r²SCAN+D3(BJ) predicts that I substituting for Te in HfZrSe2Te2 (P2/m) (1 in 8) has a substitution energy of -0.40 eV.
MACE-MPA-0 (machine-learned potential) predicts that aluminum-site tin (Sn_Al) in ordered Ga0.5Al0.5 (R-3m, no. 166) (1 of 16 replaced) has a substitution energy of 0.42 eV.
PBEsol predicts that nitrogen-site carbon (C_N) (site 2 of 4) in Mo1 N2 Ta1 (P3m1, no. 156) (1 of 16 replaced) has a substitution energy of 0.54 eV.
r²SCAN+SOC gives sulfur-site iodine (I_S) in ordered CdS0.5Se0.5 (P4/mmm, no. 123) (1 of 8 replaced) (remark: doubtful: it includes the strain energy of another functional's geometry) a substitution energy of 0.56 eV.